Computed values

With r²SCAN, we obtain for Ni8Cd [I4/mmm] a heat of formation of 0.09 eV atom⁻¹. Calculations on Ga₂In₂Se₃Te₃ [P2/m] with r2SCAN+D3(BJ) yield a heat of formation of -0.40 eV atom⁻¹. With LDA, we obtain for NiPt₄RuGe₄ [Amm2] (remark: doubtful: it includes the strain energy of another functional's geometry) a heat of formation of -0.29 eV atom⁻¹. Calculations on Pt₃BaSi [P4/nmm] with SevenNet-0 (machine-learned potential) yield a heat of formation of -0.77 eV atom⁻¹. With LDA, we obtain for RuNbLiSi [F4̄3m] a heat of formation of -0.55 eV atom⁻¹. With r²SCAN, we obtain for ZnLi₃Ni₈Ge₄ [I4/mmm] a heat of formation of -0.14 eV atom⁻¹. Calculations on Ir₃Ta [I4/mmm] with AM05 (remark: doubtful: it includes the strain energy of another functional's geometry) yield a heat of formation of -0.61 eV atom⁻¹. Calculations on ZnCdMg₂Se₄ [Cm] with r²SCAN yield a heat of formation of -1.13 eV atom⁻¹. Calculations on Y₃Sc₄Te [Cmmm] with PET-OMat-S (machine-learned potential) yield a heat of formation of 0.12 eV atom⁻¹. With HSE, we obtain for La3Ni2Ge2 [Immm] a heat of formation of -0.70 eV atom⁻¹. With HSE, we obtain for GaCoSc₂ [P4/mmm] (remark: doubtful: it includes the strain energy of another functional's geometry) a heat of formation of -0.66 eV atom⁻¹. Calculations on In₂Au₈Sb [C2/m] with MS1 (remark: doubtful: it includes the strain energy of another functional's geometry) yield a heat of formation of -0.09 eV atom⁻¹. Calculations on Rh7Cd [Fm-3m] with r²SCAN yield a heat of formation of 0.04 eV atom⁻¹. With LDA, we obtain for Ni₃IrGe₂ [P3m1] (remark: doubtful: it includes the strain energy of another functional's geometry) a heat of formation of -0.25 eV atom⁻¹. With BEEF-vdW, we obtain for SnAu₂La [R3̄m] (remark: doubtful: it includes the strain energy of another functional's geometry) a heat of formation of -0.69 eV atom⁻¹. With GGA-PBEsol, we obtain for Cd2Pb3SnS6 [P3m1] a heat of formation of -0.52 eV atom⁻¹. Calculations on CoPtMo [P2₁/m] with HSE (remark: doubtful: it includes the strain energy of another functional's geometry) yield a heat of formation of -0.13 eV atom⁻¹. With MS-PBEl, we obtain for WCrP₈ [C2] (remark: doubtful: it includes the strain energy of another functional's geometry) a heat of formation of -0.22 eV atom⁻¹. With r²SCAN, we obtain for Mn₂B [I4/mcm] a heat of formation of -0.13 eV atom⁻¹. Experimentally, it has a formation enthalpy of -0.316 eV/atom (tetragonal, 298 K). Calculations on Co₃MoSi₄ [R3] with HSE yield a heat of formation of -0.22 eV atom⁻¹. Calculations on ZnCaSeTe [R3m] with GGA-PBEsol yield a heat of formation of -0.84 eV atom⁻¹. With RPA@r2SCAN, we obtain for ZrBaN₂ [R3̄m] a heat of formation of -1.25 eV atom⁻¹. Calculations on SbGaNAs [Pmm2] with vdW-DF-cx (remark: doubtful: it includes the strain energy of another functional's geometry) yield a heat of formation of 0.14 eV atom⁻¹. With OFR2, we obtain for CClN [P4/nmm] (remark: doubtful: it includes the strain energy of another functional's geometry) a heat of formation of 0.33 eV atom⁻¹. Calculations on CoCuAl [F-43m] with RPA@PBEsol (remark: doubtful: it includes the strain energy of another functional's geometry) yield a heat of formation of 0.28 eV atom⁻¹. Calculations on In₂BNAs₂ [Imm2] with r²SCAN yield a heat of formation of 0.01 eV atom⁻¹. With HSE, we obtain for B₅NPAs₃ [Imm2] a heat of formation of -0.05 eV atom⁻¹. Calculations on AmCl₂ [P2₁/c] with GGA-PBEsol yield a heat of formation of -2.16 eV atom⁻¹. Calculations on Mo₆NbTi [P4/mmm] with LAK (remark: doubtful: it includes the strain energy of another functional's geometry) yield a heat of formation of -0.05 eV atom⁻¹. With MACE-MPA-0 (machine-learned potential), we obtain for Ni₄PtFe₂Mn [P4/mmm] a heat of formation of -0.08 eV atom⁻¹. With AM05, we obtain for ordered LaAs₀.₈Sb₀.₂ [I4/mmm] (remark: doubtful: it includes the strain energy of another functional's geometry) a heat of formation of -1.44 eV atom⁻¹. With GGA-PBEsol, we obtain for RuNb3 [P21/m] (remark: doubtful: it relaxed to a cell whose proportions differ from the given one's by over 8%) a heat of formation of -0.14 eV atom⁻¹.